Calculated properties

At the r²SCAN ΔSCF on r²SCAN+rVV10 geometries level, a surface Co atom (bonded to 9 Co, and to 2 C of the adsorbate; 0.2 Å above the adsorbate-free surface's top heavy atom; one of 2 alike) beside intact adsorbed benzotriazole on pristine Co(0001) (coverage 1.19 × 10¹⁴ cm⁻²) (remark: its lab check passed, but had no case like this; its calibration, in a metal, may not carry over; about the mean of a spin-split line) shows a BE(Co 2p3/2) relative to the Fermi edge with single-line experimental calibration of 778.30 eV.